With r²SCAN, we obtain for CrCuGa2Ir2Ti2 in #115 (uniaxial [100] strain of +1.5%) a magnetization M of 0.22 μ_B/atom. With sX-LDA, we obtain for V2MoSe6 (vanadium molybdenum selenide) in #187 a magnetization M of 0.26 μ_B/atom. With HSE06+D3(BJ), we obtain for samarium disulfide (SmS2) in #57 a magnetization M of 1.58 μ_B/atom. Calculations on Tl2MnSnTe4 (thallium manganese tin telluride) in #121 with PBEsol+U yield a magnetization M of 0.00 μ_B/atom. With LDA, we obtain for VZn3 in P63/mmc (on the lattice of VAu3) a magnetization M of 0.00 μ_B/atom. Calculations on nickel(II) molybdate (NiMoO4) in #63 (spiral magnetic structure, 90° turn angle) with rVV10+U yield a magnetization M of 0.00 μ_B/atom. With rSCAN, we obtain for CsOsBr6 (cesium osmium bromide) in #166 (under an applied pressure of 4 GPa) a magnetization M of 0.38 μ_B/atom. Calculations on the Cr-Ru compound Cr7Ru in #139 with LDA (VWN) (remark: doubtful: a missing or small moment may come from starting with too little spin, or none) yield a magnetization M of 0.00 μ_B/atom.